Computed values

amorphous Si₃N₄ with surface densities of 4.3 NH₂ and 4.3 NH per nm², reaction N-H* + Ru(dmbd)(CO)3 → N-Ru(CO)3(dmbd·H)* (Ru(dmbd)(CO)3 = tricarbonyl(2,3-dimethylbutadiene)ruthenium), 1.16 nm² cell / r2SCAN+rVV10 (remark: its edge-sharing tetrahedra may be unusually reactive; one patch of a glass that a learned potential made; the slab has a lower form) / d_H-C (new bond, product state): 1.11 Å / d_Ru-N (new bond, product state): 2.04 Å